Simulation summary

formula  space group  case  functional  remark  (3+/2+) triple donor level above the valence band [eV]  (3+/2+) triple donor level below the conduction band [eV]
monoclinic InGaZnO₄ (IGZO)  P2/m  Se_O center, with an ordered cation distribution, O site with local environment 1 Ga + 3 In, mean neighbour distance 2.15 Å, net spin moment 1 μB when the charge is +3 and 0 μB when it is +2, in a metastable geometry when it is +2  HISS  it has rearranged away from the named sites; one charge is never the lowest (negative U); an unsure charge correction; this method missed its lab check  1.07  2.98